When Ta4Fe2N [Fd-3m] is calculated with r²SCAN, the Drude plasma frequency is 1.71 eV, the rms Fermi velocity ⟨v_F²⟩^(1/2) is 2.04 ×10⁵ m/s, the bulk resistivity × electron mean free path is 38.1 ×10⁻¹⁶ Ω m² and the spin polarisation of the current is 64 %.
When Hf2Mn2Ga [P4/mbm] is calculated with r²SCAN, the number of 5d electrons per hafnium atom in filled states is 3.1, the normalized first moment of the occupied Hf 5d projected density of states about E_F is -2.20 eV, the number of 3d electrons per manganese atom in filled states is 5.7, the normalized first moment of the occupied Mn 3d projected density of states about E_F is -2.52 eV, the number of 4s electrons per gallium atom in filled states is 1.2 and the normalized first moment of the occupied Ga 4s projected density of states about E_F is -6.96 eV.